Calculated properties

At the r2SCAN level, KLiBe2F6 (space group P1) shows an electronic permittivity of 1.82.
At the r2SCAN+rVV10 level, Rb2HgTe2 (space group Ibam) shows a density of 5.08 g/cm³, an energy above competing phases of -36 meV/atom and a cohesive energy of 2.39 eV/atom.
According to r2SCAN+D4, orthorhombic HgICl (space group Pmm2, #25) has a magnetic moment of 0.00 μB/atom.
At the r2SCAN, on the structure from r2SCAN, of the electrons alone level, monoclinic GeOs₂AsS₂ (space group Cm, #8) shows a refractive index in r2SCAN of 4.203 and a birefringence in r2SCAN of 0.463.
According to r2SCAN, rhombohedral AgHg₃SbO₆ (space group R3̄c, #167) has a density of 9.07 g/cm³, an energy above competing phases of 16 meV/atom and a cohesive energy of 2.91 eV/atom.
At the r2SCAN level, Fe2P-type Pt₂Ge (space group P6̄2m, #189) shows a density of 16.55 g/cm³, an energy above competing phases of 68 meV/atom, a cohesive energy of 5.44 eV/atom and a states at Fermi level of 0.19 per eV per atom.
At the r2SCAN+rVV10 level, rhombohedral BiAlTe (bismuth aluminum telluride) (space group R3̄m, #166) shows a formation energy of -0.24 eV/atom.
According to isotropic Eliashberg theory in PBEsol, YbPtSn (space group P-62m) has a superconducting temperature by isotropic Eliashberg theory of 0.0 K.
At the HSE06 level, BiMg2O2(PO4) (space group Cmcm) (remark: without LO-TO splitting) shows a highest zone-center phonon of 1159 cm-1.
According to PBEsol, from the optical spectrum, SrHg2Sn2 (space group I4/mmm) (wavelength: 800, thickness: 10) has a plasma energy of the free electrons of 4.76 eV.
At the PBEsol level, cubic Mo₃Sb₇ (molybdenum antimonide) (space group Im3̄m, #229) shows a mean linear thermal expansion at 300 K in the full quasi-harmonic approximation by PBEsol of 8.9 10⁻⁶/K, a share of the other modes' expansion at 300 K that stiffening modes cancel, by PBEsol of 0.0 % and a mismatch with 8 × 10⁻⁶/K of the mean linear thermal expansion from 300 to 1000 K by PBEsol of 0.8 10⁻⁶/K.
At the r2SCAN with the coupling to phonons level, LaRu2In2B (space group P4/mmm) shows a Sommerfeld coefficient γ in r2SCAN of 5.19 mJ/(mol K²).
At the r2SCAN level, orthorhombic MgPdAl₂ intermetallic (space group Cmcm, #63) shows a volume of 17.1 Å³/atom.
According to r2SCAN, YCdSn (space group I4/mmm) has an energy above competing phases of -12 meV/atom and a states at Fermi level of 0.27 per eV per atom.
At the r2SCAN level, NaCa3SbTe5 (space group Cm) shows a volume of 32.3 Å³/atom.
According to PBE, trigonal Ta₂BS₂ (space group P3̄m1, #164) has a computed band gap of 0.00 eV.